Q: What does PBEsol give for the (110) surface of RuPt4 [I4/mmm] (3.9 Å film)?
A: The work function Φ is 5.74 eV.

Q: What does PBEsol give for ZnCd3O4 [Pm-3m] (remark: doubtful)?
A: The DOS within ~0.4 eV of EF is 0.052 states/eV per atom.

Measurements on ZnS0.5Te0.5 (alloy) find a band gap of 2.36 eV.
Q: What does r²SCANh give for Zn2STe [P3m1]?
A: The calculated band gap Eg is 1.25 eV.

Task: estimate the PBEsol result for the As_Se defect in a sheet of GaSe (gallium(II) selenide) (1 in 18) (remark: doubtful).
Answer: energy of substitution 1.80 eV